Calculations on monoclinic Ba5SrPt4 (space group C2/m) with DFT-r2SCAN yield a distance between the nearest barium and platinum atoms of 3.04 angstrom and a distance between the nearest strontium and platinum atoms of 3.19 angstrom.
Calculations on orthorhombic SmRhIn2 (space group Cmcm) with DFT-r2SCAN yield a distance between the nearest rhodium and indium atoms of 2.76 angstrom and a distance between the nearest samarium and rhodium atoms of 2.86 angstrom.
Calculations on tetragonal K3MgCl5 (space group I4/mcm) with r2SCAN+rVV10 yield a distance between the nearest magnesium and chlorine atoms of 2.31 angstrom and a distance between the nearest potassium and chlorine atoms of 3.05 angstrom.
Calculations on C12H10Br6CuN2O2 (space group P21/c) with r2SCAN+rVV10 yield a distance between the nearest nitrogen and hydrogen atoms of 1.02 angstrom, a distance between the nearest hydrogen and carbon atoms of 1.08 angstrom, a distance between the nearest carbon and oxygen atoms of 1.30 angstrom, a NN C–C separation of 1.38 angstrom, a distance between the nearest carbon and bromine atoms of 1.90 angstrom and a distance between the nearest copper and oxygen atoms of 1.96 angstrom.
With DFT-r2SCAN, we obtain for cubic IrInSn (space group F-43m) a distance between the nearest iridium and indium atoms of 2.75 angstrom and a distance between the nearest iridium and tin atoms of 2.75 angstrom.
Calculations on tetragonal Sc2VInC (space group P4/mmm) with DFT-r2SCAN yield a distance between the nearest vanadium and carbon atoms of 2.04 angstrom, a distance between the nearest scandium and carbon atoms of 2.29 angstrom and a distance between the nearest scandium and indium atoms of 3.06 angstrom.
Calculations on rhombohedral Ca3Ni8Pd (space group R-3m) with DFT-r2SCAN yield a NN Ni–Ni separation of 2.38 angstrom, a distance between the nearest nickel and palladium atoms of 2.64 angstrom and a distance between the nearest calcium and nickel atoms of 2.86 angstrom.
Calculations on orthorhombic La2Ru (space group Pnma) with DFT-r2SCAN yield a distance between the nearest lanthanum and ruthenium atoms of 2.45 angstrom.